MnFe2Pt9 intermetallic (P4/mmm) | DFT (PBEsol) (remark: not the ground state; without LO-TO splitting) | top optical phonon: 216 cm⁻¹